DFT results

(2×1)-reconstructed Si(100) surface with each dimer atom capped by a single Cl, etch step (*Si)2SnCl2 + HCl(g) → (*Si)SnCl3 + *SiH (HCl breaking the Sn-Si back bond; once the site has reacted with 1 Cl2; Sn in place of the reacting Si atom), simulation box with 1.18 nm² in-plane area; HSE06-D3(BJ)//r²SCAN+rVV10 (remark: includes the strain of a crowded layer; its k-points omit Γ, so the gap may be too wide); computed electronic gap of the starting thin slab model, counting surface states 1.77 eV; vacuum-referenced highest occupied eigenvalue of the slab prior to the step -6.50 eV; LUMO level of the slab before the etch step (E_vac = 0) -4.73 eV; computed Eg of the thin slab with adsorbed products, surface states included 1.89 eV